Calculated properties

crystal; space group; system; functional; result
Zr3Ta4C7; P-1; neutral C vacancy (site 2 of 4), 42-atom cell; r²SCAN; DOS near EF (about ±0.4 eV) 0.236 states/eV per atom
NiAuSn8Sb10; #65; -; HSE03; DOS near EF (about ±0.4 eV) 0.478 states/eV per atom
MgIn2Po4(101) surface; #121; d_slab = 17.1 Å; LDA; calculated band gap Eg 0.4 eV
Li2BaCd2Ge2; #166; Pb-on-Ge substitution, substituted fraction x = 1/8; GGA-PBEsol; DOS near EF (about ±0.4 eV) 0.279 states/eV per atom
ordered In0.25Ga0.75P0.25Sb0.75; #1; Ge-on-Sb substitution (next to 3 Ga and 1 In), substituted fraction x = 1/12; r²SCAN; substitution energy E_sub 0.6 eV
Pb2CdSeTe2; P3m1; neutral Te vacancy (next to 3 Cd and 3 Pb), 24-atom cell; GGA-PBEsol; "calculated maximum gap around the Fermi energy 0.206 eV; calculated energy gap between occupied and unoccupied states 0.000 eV"
rubidium hexabromotellurate(IV); #87; S-on-Br substitution (1-fold site), substituted fraction x = 1/24; r²SCAN; "a-axis length 7.579 Å; unit-cell edge length c 11.05 Å; mean nearest-neighbor distance dNN of the dopant site 2.281 Å; ΔV_atom/V_atom -1.201 %"
In6P2AsSb3; #6; neutral Sb antisite on the In site (site 1 of 6), cell size N_atoms = 24; r²SCAN; calculated energy gap between occupied and unoccupied states 0.000 eV